Sc$_{2}$InGaO$_{6}$ (No. 146) by r²SCAN -> a 5.301 Å, lattice constant c 14.20 Å, mass per unit volume 5.339 g cm⁻³, ⟨d$_{NN}$⟩ 2.028 Å, shortest O nearest-neighbour distance 1.966 Å, distance from O to its farthest first-shell neighbor 2.290 Å